First-principles data

With DFT (PBEsol), we obtain for a Li-on-Au substitution (Li$_\text{Au}$) in PtAu in P$\bar{6}$m2, no. 187 (substituted fraction x = 1/18) an a-axis length of 2.772 angstrom, a unit-cell parameter c of 4.769 angstrom, a ⟨d⟩ from the doped site to its 12 NNs of 2.786 angstrom and a volume change per atom of -0.845 %.
With DFT (PBE), we obtain for anatase HfO2 in I41/amd an a-axis length of 4.005 angstrom and a unit-cell parameter c of 10.58 angstrom.
With DFT (PBEsol), we obtain for a Fe-on-Ru substitution (Fe$_\text{Ru}$) in IrRu in R$\bar{3}$m, no. 166 (substituted fraction x = 1/16) an a-axis length of 2.678 angstrom, a unit-cell parameter c of 13.18 angstrom, a ⟨d⟩ from the doped site to its 12 NNs of 2.672 angstrom and a volume change per atom of -0.443 %.
Calculations on trigonal Ge2SbAlS5 in P3m1, trigonal with rev-vdW-DF2 yield an a-axis length of 3.738 angstrom, a unit-cell parameter c of 15.24 angstrom, a mass per unit volume of 4.089 g/cm3, a ⟨d$_{NN}$⟩ of 2.585 angstrom and a mean interlayer d-spacing of 15.24 angstrom.
Calculations on hcp Co with DFT (PBEsol) yield an a-axis length of 2.458 angstrom, a unit-cell parameter c of 3.967 angstrom, a mass per unit volume of 9.430 g/cm3, a ⟨d$_{NN}$⟩ of 2.439 angstrom and a minimum atomic pair distance r$_{min}$ of 2.439 angstrom. In experiments on it, a = 2.507, c = 4.072 Å (hcp, 298 K) and the density is 8.9 g/cm³ (hexagonal, 298 K).
With DFT (PBE), we obtain for Al$_{13}$Os$_4$ in P$\bar{1}$, no. 2 an a-axis length of 4.237 angstrom, a b-axis lattice constant of 7.825 angstrom and a unit-cell parameter c of 9.113 angstrom.
Calculations on příbramite (CuSbSe$_2$) with DFT (PBE) yield an a-axis length of 6.462 angstrom, a b-axis lattice constant of 4.045 angstrom, a unit-cell parameter c of 15.04 angstrom, a mass per unit volume of 5.799 g/cm3, a ⟨d$_{NN}$⟩ of 2.478 angstrom and a minimum atomic pair distance r$_{min}$ of 2.418 angstrom.
Calculations on a Ti-on-Y substitution (Ti$_\text{Y}$) (site 2 of 2) in C-type Y$_2$O$_3$ (substituted fraction x = 1/16) with DFT (PBE) yield an a-axis length of 10.57 angstrom, a ⟨d⟩ from the doped site to its 6 NNs of 2.144 angstrom and a volume change per atom of -1.740 %.
With DFT (PBEsol), we obtain for Mg$_3$ZnO$_4$ in Pm$\bar{3}$m, no. 221 an a-axis length of 4.228 angstrom, a mass per unit volume of 4.445 g/cm3, a ⟨d$_{NN}$⟩ of 2.114 angstrom and an average distance from Mg to its 6 nearest neighbors of 2.114 angstrom.
With r2SCAN meta-GGA, we obtain for Si$_4$C$_3$Ge in P$\bar{4}$3m, no. 215 an a-axis length of 4.661 angstrom.
With DFT-LDA, we obtain for AgTcO$_4$ in I4$_1$/a, no. 88 an a-axis length of 5.141 angstrom, a unit-cell parameter c of 11.06 angstrom, a mass per unit volume of 6.128 g/cm3, a ⟨d$_{NN}$⟩ of 1.833 angstrom and a minimum atomic pair distance r$_{min}$ of 1.725 angstrom. Measurements on it find a = 5.319, c = 11.875 Å (scheelite, X-ray diffraction).
Calculations on a C-on-As substitution (C$_\text{As}$) (site 2 of 6) in InGa$_5$As$_6$ in Pm, no. 6 (substituted fraction x = 1/24) with DFT (PBEsol) yield an a-axis length of 6.964 angstrom, a b-axis lattice constant of 4.001 angstrom, a unit-cell parameter c of 9.861 angstrom, a ⟨d⟩ from the doped site to its 4 NNs of 2.034 angstrom and a volume change per atom of -2.596 %.
With r2SCAN meta-GGA, we obtain for Ti$_2$TaCo$_3$ in Cm, no. 8 an a-axis length of 11.31 angstrom, a b-axis lattice constant of 3.668 angstrom, a unit-cell parameter c of 7.732 angstrom and a β (conventional cell) of 91.30 degrees.
With DFT (PBE), we obtain for B11 TiCu an a-axis length of 3.121 angstrom, a unit-cell parameter c of 5.935 angstrom, a mass per unit volume of 6.402 g/cm3, a ⟨d$_{NN}$⟩ of 2.606 angstrom and an average distance from Ti to its 14 nearest neighbors of 2.868 angstrom. Measurements on TiCu (P4/nmm) find a = 3.108, c = 5.887 Å (γ, tetragonal). Measurements on TiCu (amorphous) find a density of 6.25 g/cm³.
Calculations on a Se-on-As substitution (Se$_\text{As}$) in In$_3$AsSb$_2$ in Cm, no. 8 (substituted fraction x = 1/5) with DFT (PBE) yield an a-axis length of 7.994 angstrom, a b-axis lattice constant of 13.80 angstrom, a unit-cell parameter c of 4.626 angstrom, a ⟨d⟩ from the doped site to its 4 NNs of 2.828 angstrom and a volume change per atom of 1.133 %.
With DFT (PBE), we obtain for Li$_3$Ag$_5$ in P3m1, no. 156 an a-axis length of 2.943 angstrom and a unit-cell parameter c of 18.58 angstrom.